| crystal | space group | theory | rigidity modulus [GPa] | tensile modulus [GPa] | lateral contraction ratio ν | ρ_calc [g cm⁻³] | bulk modulus under hydrostatic loading [GPa] | universal anisotropy | measured |
|---|---|---|---|---|---|---|---|---|---|
| Cu2Te | C2/m | r²SCAN+rVV10 | 21.5 | 54.9 | 0.27 | 7.53 | 33.5 | 3.1 | Cu2Te (hexagonal, P6/mmm): density 7.27 g/cm³ |